Calculated properties

When Ta (bcc, Im-3m) is measured, the work function is 4.76 eV ((110) face, mean of published values).
Task: estimate the DFT-r2SCAN result for a (110)-oriented surface of β-tantalum (space group P42/mnm, no. 136).
Answer: work function Φ 4.20 eV

Q: What does DFT-r2SCAN give for the (01-11) surface of Hf2N (space group P-3m1)?
A: The work function Φ is 3.95 eV.

Q: What does r²SCAN+rVV10 give for the (001) surface of La2SnSb2Te2Se (space group P4/nmm)?
A: The work function Φ is 4.56 eV.

Q: What does DFT-PBEsol give for a (21-31)-oriented surface of yttrium palladium boride Y2Pd6B (space group R-3m, no. 166)?
A: The work function Φ is 4.44 eV.

Task: estimate the DFT-r2SCAN result for a (10-1)-oriented surface of Pt3InSn5 intermetallic (space group C2/m, no. 12).
Answer: work function Φ 4.35 eV

Q: What does DFT-r2SCAN give for a (112)-oriented surface of NiGaSn intermetallic (space group P4/nmm, no. 129) (no spin)?
A: The work function Φ is 4.45 eV.

Q: What does r²SCAN+rVV10 give for a (312)-oriented surface of Pt2NiAl intermetallic (space group I4/mmm, no. 139)?
A: The work function Φ is 4.81 eV.

As measured, Cr (Im-3m) has a work function of 4.5 eV (in vacuum).
Q: What does DFT-r2SCAN give for a (321)-oriented surface of Cr (chromium) (space group Im-3m, no. 229)?
A: The work function Φ is 4.10 eV.

Q: What does DFT-r2SCAN give for the (310) surface of Cr4ZrN5 (space group I4/m)?
A: The work function Φ is 3.43 eV.

Task: estimate the DFT-r2SCAN result for a (111)-oriented surface of orthorhombic dimanganese boride.
Answer: work function Φ 4.11 eV

Task: estimate the DFT-r2SCAN result for the (10-10) surface of Ag5Al (space group P-62m).
Answer: work function Φ 4.09 eV

Q: What does DFT-r2SCAN give for a (102)-oriented surface of Nb2Re intermetallic (space group I4/mmm, no. 139)?
A: The work function Φ is 4.02 eV.

Q: What does DFT-r2SCAN give for a (107)-oriented surface of Fe2Co3 intermetallic (space group I4/mmm, no. 139)?
A: The work function Φ is 4.61 eV.

Task: estimate the DFT-r2SCAN result for a (11-20)-oriented surface of Sc3WRe5 intermetallic (space group P63/mcm, no. 193).
Answer: work function Φ 3.69 eV

Q: What does DFT-r2SCAN give for a (100)-oriented surface of hafnium vanadium silicide Hf2V2Si3 (space group P21/c, no. 14)?
A: The work function Φ is 4.67 eV.

Q: What does DFT-r2SCAN give for a (14-50)-oriented surface of Rh3Zn4 intermetallic (space group R-3, no. 148)?
A: The work function Φ is 4.74 eV.